DFT results

According to r2SCAN, Sc3Ru [I-42m] has a formation energy per atom of -0.34 eV/atom.
At the r2SCAN level, InOsSc2 [P4/mmm] shows a theoretical E_g of 0.00 eV.
At the r2SCAN, from the Fermi surface level, FeLaGe3 [I4mm] shows a mean plasma frequency of 3.31 eV.
According to r2SCAN+rVV10, Al3K4F13 [C2/m] (no spin) has a formation energy per atom of -3.62 eV/atom.
At the an independent-particle absorption spectrum (r2SCAN, shifted to HSE06's gap) level, ScSBr [Pmmn] shows a birefringence Δn at 589 nm of 0.218, a 589 nm refractive index of 2.35 and a theoretical blueshift of the optical absorption onset from the electronic band gap of 0.18 eV.
According to LDA, RhMgSb [F-43m] has a formation energy per atom of -0.53 eV/atom.
According to PBEsol, Sc2Cd6SnC [R3m] (wavelength: 532, thickness: 10) has a smallest principal plasma frequency ħω_p of 1.49 eV, a ratio of the two largest principal plasma energies (smaller/larger) of 1, a reflectivity at 532 nm of 81 %, a plasmonic FOM (−Re ε/Im ε) at 532 nm of 1.42, a lightness L* of 91 and an a* (CIE 1976 L*a*b*) of -3.
According to r2SCAN+rVV10, Be2CaP2 [P-3m1] (remark: without LO-TO splitting) has a maximum zone-center phonon frequency (no LO-TO splitting) of 527 1/cm.
According to HSE06+D3, Cs2PbI2Br2 [I4/mmm] has a formation energy per atom of -1.44 eV/atom.
At the HSE06 level, MnRbSb [P4/nmm] shows a theoretical E_g of 1.69 eV.
At the DD-r2SCANH with spin-orbit coupling level, ilmenite AgSbO3 [R-3] shows a DD-r2SCANH minimum direct gap minus fundamental gap of 0.02 eV.
At the r2SCAN level, Ba3Tl2I8 [C2] shows a magnetic moment of 0.00 μB/atom.
At the PBEsol level, Ag2Pt2ZrCa4 [I4/mmm] (wavelength: 633, thickness: 10) shows a smallest principal plasma frequency ħω_p of 2.79 eV, a ratio of the two largest principal plasma energies (smaller/larger) of 1, a reflectivity at 633 nm of 63 %, a plasmonic FOM (−Re ε/Im ε) at 633 nm of 0.84, a lightness L* of 79 and an a* (CIE 1976 L*a*b*) of 4.
At the r2SCAN level, NbTlS2 [P63/mmc] shows a formation energy per atom of -1.05 eV/atom.
At the r2SCAN, for the best-conducting or the mean polarisation level, NaSrBiI2 [P4/nmm] shows a lowest plasmon energy for the electric field along the most conductive direction or averaged over directions of 2.23 eV.
At the r2SCAN+rVV10 level, cotunnite (PbCl2) shows a low-frequency dielectric constant of 31.7. As measured, it has a static permittivity of 33.5 (C23, at 5 MHz).
At the r2SCAN level, CaTeO4 [Pbcn] shows a calculated density of 4.63 g/cm^3, a decomposition energy (negative if stable) of -49 meV/atom and a cohesive energy of 4.58 eV/atom.
At the r2SCAN level, MoTlLiO4 [R3] shows a calculated density of 4.84 g/cm^3, a decomposition energy (negative if stable) of 3 meV/atom and a cohesive energy of 4.95 eV/atom.
At the r2SCAN+rVV10 level, GaAsBr [P-3m1] shows a theoretical E_g of 0.65 eV.
According to PBEsol, TiPbS2 [R-3m] has an electron-phonon resistivity at 300 K of 28.1 μΩ cm.
According to r2SCAN, Li5S2Cl [Imm2] has a calculated density of 1.70 g/cm^3 and a cohesive energy of 3.41 eV/atom.
At the PBE level, CdPdRa [P-62m] shows a magnetic moment of 0.00 μB/atom.
At the r2SCAN+D4 level, NbOBr2 [C2/m] shows a formation energy per atom of -1.79 eV/atom.
At the r2SCAN level, Mo2HfO8 [P-3m1] shows a low-frequency dielectric constant of 9.9.
At the r2SCAN level, Pt3Nb5 [C2] shows a calculated density of 12.88 g/cm^3, a decomposition energy (negative if stable) of 56 meV/atom, a cohesive energy of 6.68 eV/atom and a total density of states (TDOS) at E_F of 0.76 per eV per atom.
At the r2SCAN level, Al2Pt2NiCa [Cmmm] shows a formation energy per atom of -0.94 eV/atom.
At the a symmetry test for piezoelectricity level, LaNaSe2 [R-3m] shows a maximum energy harvesting figure of merit e31,f²/ε of 0.0 GPa, a hydrostatic piezoelectric coefficient d_h of 0.0 pC/N, a largest shear piezoelectric strain constant of 0.0 pC/N and a maximum thickness-shear electromechanical coupling coefficient k² of 0.0 %.
At the r2SCAN level, InPt2Li [I4/mmm] shows an electron-phonon resistivity at 300 K of 4.2 μΩ cm.
At the PBEsol with the coupling to phonons level, ZrNb2 [I4/mmm] shows a Sommerfeld coefficient of 25.68 mJ/(mol K²).
According to r2SCAN, for the best-conducting or the mean polarisation, NbAsS [Immm] has a lowest plasmon energy for the electric field along the most conductive direction or averaged over directions of 20.44 eV.
At the r2SCAN level, chalcopyrite SnBeAs2 shows a formation energy per atom of -0.25 eV/atom.
According to r2SCAN, Na2TeO3 [Cc] has a largest squared coupling factor of the longitudinal thickness mode of 16.2 %, a highest longitudinal piezoelectric charge constant of 15.2 pC/N, a highest longitudinal piezoelectric stress constant of 0.93 C m⁻², a max. clamped-film piezoelectric constant e31,f of 0.55 C m⁻², a maximum piezoelectric voltage constant g_33 of 206.2 mV m/N and a maximum energy harvesting figure of merit e31,f²/ε of 4.1 GPa.